formula, space group, method, result
TiVMn2As4, P2/m, r²SCAN, magnitude of C_Q(V) 3.62 MHz; V NQR frequency ν_NQR (highest line) 0.702 MHz
CaSO4, P6222, r²SCAN, magnitude of C_Q(S) 0.432 MHz; S NQR frequency ν_NQR (highest line) 0.237 MHz; electric field gradient V_zz at O 13.2 ×10²¹ V/m²; O quadrupolar asymmetry parameter η_Q 0.11; magnitude of C_Q(O) 8.16 MHz; O NQR frequency ν_NQR (highest line) 2.44 MHz